trigonal V$_{2}$N (space group P-31m, #162), vacancy-assisted silver migration, replacing vanadium, with a vanadium-site vacancy as its partner; r²SCAN; net atomic charge of Ag from Bader analysis, lowest-energy state: 0.00 e; local magnetic moment on Ag in the most stable configuration: 0 μB; relaxation volume Ω$_{rel}$ of the lowest-energy state: 2.0 Å^3; shortest Ag-N distance in the lowest-energy state: 2.20 Å; shortest Ag-V distance in the lowest-energy state: 2.60 Å
added Ag atom in a-Al$_{3}$O$_{3}$N, q = +2, average of the lowest-energy sites of the cells; r²SCAN (remark: a learned potential made the glass; charge or spin leaves the guest in some cells); Bader charge on the Ag atom: 0.56 e; M$_{tot}$: 1 μB
added Ag atom in a-In$_{2}$O$_{3}$, charge q = +2, average of all cells; r²SCAN (remark: a learned potential made the glass; charge or spin leaves the guest in some cells); Bader net charge q$_{B}$ of Ag at the top of the migration barrier: 0.57 e; total magnetization at the diffusion saddle point: 1 μB; distance between Ag and the closest neighboring atom in the activated state of migration: 2.12 Å; host strain energy at the saddle point of the hop: 3.50 eV